First-principles data

reaction Ru(cymene)(tmm)* → Ru(cyclo[C(CH(CH3)2)CHCHC(CH2)CHCH])(tmm)* + H* on Ru(0001) precovered with 7.5 NH per nm², 1.59 nm² cell, cymene: p-cymene, tmm: trimethylenemethane by r2SCAN+rVV10//rev-vdW-DF2 (remark: the same calculation in rev-vdW-DF2 missed its lab check on clean surfaces' barriers; the layer has a lower arrangement that the search missed) => activation barrier relative to the adsorbed reactant 0.43 eV
elementary step Al(CH3)F2* → Al(CH3)F* + F* on D0₂₃-type ZrAl3(110) with Al termination by rev-vdW-DF2 (remark: this method missed its lab check) => activation barrier relative to the adsorbed reactant 0.45 eV, transition-state energy referenced to the vapor-phase reactant -1.55 eV